First-principles data

tetragonal Ba3Bi2O7 [I4/mmm], biaxial ε_∥ = +3%, (001) plane by MACE-MPA-0 (machine-learned potential) => E(ε) − E(0) 17.28 meV per atom, mean in-plane stress (negative in compression) 4.776 GPa